Computed values

Within r²SCAN+rVV10, AuSSrTe₂Y [Cmcm] is found to have a density of states effective mass for electrons of 0.82 m_e, a conduction band effective density of states N_c at 300 K of 1.9e+19 cm⁻³, an energy separation between the two lowest conduction bands of 0.18 eV, a hole effective mass of 0.39 m_e, a hole DOS effective mass of 0.53 m_e and an effective valence band density of states (300 K) of 9.8e+18 cm⁻³.
NbTe₆Ti₂ [C2/m] was studied in r²SCAN+rVV10, where its net spin moment equals 0.00 μ_B/atom.
Mn₃O₈Zn₂ [Pmn2₁] was studied in r²SCAN+U, where its density of states effective mass for electrons equals 2.9 m_e, its conduction band effective density of states N_c at 300 K equals 1.3e+20 cm⁻³, its energy separation to the next conduction band of the same spin equals 0.00 eV, its energy offset to the CBM of the other spin channel equals 0.59 eV, its hole effective mass equals 5.4 m_e and its hole DOS effective mass equals 4.6 m_e.
Within r²SCAN shifted to the HSE06 gap, α-Na₂O₄U is found to have an index of refraction along a at a wavelength of 589 nm of 1.80, a refractive index n_b at 589 nm of 1.93 and a n (E ∥ c, λ = 589 nm) of 2.03.
Hf2Zn2Ga [C2/m] was studied in DFT-r2SCAN, where its n(Ga 4p) per atom summed over filled states equals 3.1 and its DOS-weighted average of E − E_F over occupied Ga 4p states equals -3.08 eV.
Al₅MnNi₂ [I4/mmm] was studied in DFT-r2SCAN, where its shortest Ni–Al bond length equals 2.45 Å and its shortest Mn–Al bond length equals 2.73 Å.
Ba₂Ga₇Mg [P4̄m2] was studied in DFT-r2SCAN, where its magnitude of e²qQ/h at the Mg site equals 6.73 MHz and its highest-frequency Mg NQR line equals 2.02 MHz.
NpO₈Pb₂Zn [Cmmm] was studied in DFT-r2SCAN, where its density of states effective mass for electrons equals 2.4 m_e, its conduction band effective density of states N_c at 300 K equals 9.2e+19 cm⁻³, its energy separation to the next conduction band of the same spin equals 0.01 eV, its hole DOS effective mass equals 26 m_e, its effective valence band density of states (300 K) equals 3.3e+21 cm⁻³ and its energy offset ΔE to the next same-spin valence band equals 0.28 eV.
Br₂Pt [R3̄m] was studied in r²SCAN+rVV10 shifted to the HSE06 gap, where its ordinary index n_o at 589 nm (E ⊥ c) equals 2.60 and its n (E ∥ c, λ = 589 nm) equals 2.57.
Ca₂F₈InNa [Pmmm] was studied in DFT-HSE06, where its calculated smallest direct gap equals 6.17 eV and its calculated E_g (with SOC) equals 6.18 eV.
Mg₂ScSr [P4/mmm] was studied in DFT-r2SCAN, where its wavelength of the reflectance dip equals 600 nm and its reflectance at the dip equals 49 %.
Ca13In14 [C2/m] was studied in DFT-r2SCAN, where its N_3d(E_F) of Ca in states/(eV·Ca atom) equals 0.36, its N_5s(E_F) of In in states/(eV·In atom) equals 0.034 and its N_5p(E_F) of In in states/(eV·In atom) equals 0.46.
Within DFT-r2SCAN, LaMg2Cu2Sn2 [R-3m] is found to have an ε_2^inter(3 eV) of 20 and an ε_2^inter(5 eV) of 6.9.
Within DFT-r2SCAN, CuMg₂Si [Amm2] is found to have a Re ε_r at 633 nm wavelength of 7.3 and an imaginary part of the dielectric function at 633 nm of 16.
B₆Fe₂₀Ta₃ [Fm3̄m] was studied in r²SCAN + spin-orbit coupling, where its total spin magnetisation (μ₀M_spin) equals 1.61 T.
C₁₀H₁₀Br₂Cl₄CuN₂ [P1̄] was studied in r²SCAN+rVV10, where its net magnetization equals 0.030 T.